DFT results

DFT-PBEsol gives silver gallium telluride (P3m1) a density of states within about 0.4 eV of the Fermi energy of 0.308 states/eV per atom.
SevenNet-l3i5 (machine-learned potential) gives NiPdSi2 (Pmmn) (remark: doubtful: it relaxed to a cell whose proportions differ from the given one's by over 8%) a cell volume per atom of 13 Å³ per atom.